Simulation summary

Crystal & Space group & Method & Net magnetic moment [μB per atom] \\
\hline
Tl$_2$PuS$_2$Cl$_2$ & Cmcm & r²SCAN+rVV10 & 0.6 \\
MnPdF$_6$ & R$\bar{3}$ & r²SCAN+U & 0.0 \\